According to RPBE//r2SCAN+rVV10, the reaction B(CH3)3(g) → B(CH3)2* + CH3* (dissociative adsorption) at two bonded surface atoms (bare C and bare C) on otherwise H-terminated diamond (110) surface (1.07 nm² cell) (remark: not checked against measurements) has a reactant adsorption energy (negative if bound) of 0.28 eV and a ΔE_rxn from the separated reactants to the product of 0.92 eV.
At the LC-ωPBE-D3(BJ)/SMD//B3LYP-D4 level, Ge–O bond cleavage in Ge(OH)-OGeOH (a cluster model of GeO) by HF2⁻ in aqueous solution (3 further explicit waters, etchant at 1 mol/L, associative path) (remark: this method missed its lab check; the change with temperature is unreliable) shows a log10 of the reaction rate per bond in 1/s from the Eyring equation at 80 °C with 1 M etchant of 4.7.
According to ωB97M-V//ωB97X-D3(BJ), the gas-phase ligand exchange Cu(acac)2 + Si2H6 → CuH(acac) + CH3C(O)CHC(CH3)OSiH2SiH3 (acac: acetylacetonate) has a κ_Eckart (highest TS, 100 °C) of 1, a κ_Eckart (highest TS, 200 °C) of 1, a κ_Eckart (highest TS, 300 °C) of 1 and a κ_Eckart (highest TS, 400 °C) of 1.
At the ωB97M-V//ωB97X-D3(BJ) level, the gas-phase ligand exchange Sc(Me-amd)Cp2 + BH3 → ScHCp2 + BH2N(C(CH3)(NCH3))(CH3) (Me-amd: N,N'-dimethylacetamidinate) (remark: not checked against measurements) shows a 298 K reaction enthalpy of 55.7 kJ/mol, a molar Gibbs energy change on reaction at 100 °C and a pressure of 1 bar of 46.5 kJ/mol, a molar Gibbs energy change on reaction at 200 °C and a pressure of 1 bar of 43.6 kJ/mol, a molar Gibbs energy change on reaction at 300 °C and a pressure of 1 bar of 40.7 kJ/mol and a molar Gibbs energy change on reaction at 400 °C and a pressure of 1 bar of 37.7 kJ/mol.